Within DFT (LDA), TaWAs₂Cl₂ (P-6m2) (at 8 gigapascals) is found to have an electronic DOS in a window of about ±0.2 eV centered on the Fermi energy of 0.481 states/eV per atom.

Cd₃BiAs (Cmme) was studied in DFT (PBEsol), where its electronic DOS in a window of about ±0.2 eV centered on the Fermi energy equals 0.345 states/eV per atom.

Within r²SCAN+D3(BJ), AuAgZn2 (Fm-3m) is found to have an electronic DOS in a window of about ±0.2 eV centered on the Fermi energy of 0.224 states/eV per atom, a mean Fermi velocity ⟨vF⟩ of 15.00 10⁵ m/s, a G_VRH of 29.26 GPa, a VRH Young's modulus of 81.76 GPa, an elastic stiffness constant C11 of 142.9 GPa and an elastic stiffness constant C12 of 127.7 GPa.

Within PW91, Ca2CuSbO4 (P4/mmm) is found to have an electronic DOS in a window of about ±0.2 eV centered on the Fermi energy of 0.221 states/eV per atom.

Ag₅CuSn₂ (Pmm2) (+1.5% biaxial strain parallel to (001)) was studied in DFT (PBE), where its electronic DOS in a window of about ±0.2 eV centered on the Fermi energy equals 0.250 states/eV per atom.

vacancy-ordered double perovskite Cs₂WCl₆ was studied in DFT (r2SCAN), where its electronic DOS in a window of about ±0.2 eV centered on the Fermi energy equals 1.409 states/eV per atom, its G_VRH equals 6.25 GPa, its VRH Young's modulus equals 16.06 GPa, its elastic stiffness constant C11 equals 18.36 GPa, its elastic stiffness constant C12 equals 9.46 GPa and its elastic stiffness constant C44 equals 7.85 GPa.

Within DFT (PBE), CrTiCN (P4/mmm) (remark: not the ground state) is found to have an electronic DOS in a window of about ±0.2 eV centered on the Fermi energy of 0.516 states/eV per atom, a mean Fermi velocity ⟨vF⟩ of 3.206 10⁵ m/s, a spin polarisation near the Fermi level of 53.87 % and a largest atomic spin magnetic moment of 2.399 μB.

LiCdIn2 (F-43m) was studied in rSCAN (remark: doubtful), where its electronic DOS in a window of about ±0.2 eV centered on the Fermi energy equals 0.435 states/eV per atom and its mean Fermi velocity ⟨vF⟩ equals 10.61 10⁵ m/s.